Q: What does HSE06 give for the Ca-N pair (Ca_Hf–N_O) in monoclinic hafnium(IV) oxide in No. 14 (charge +2, spin 1/2, on the O site with 3 Hf at a mean 2.08 Å, about C1 symmetry, nucleus: Ca with 6 O at 2.11 to 2.32 Å and 1 N at 2.49 Å, part of the defect, 2.49 Å from the atom with the most spin)?
A: The quadrupole coupling eQVzz/h of ⁴³Ca is -6.50 MHz, the field-gradient asymmetry η is 0.35, the net spin on the atom (in its Voronoi cell) is 0.001 electrons, the net s spin on the atom (in its PAW sphere) is 0.001 electrons and the net d spin on the atom (in its PAW sphere) is -0.002 electrons.